Simulation summary

With r2SCAN+SOC, we obtain for BGaNP [Pmc2_1, no. 26] a formation enthalpy of -0.37 eV atom⁻¹.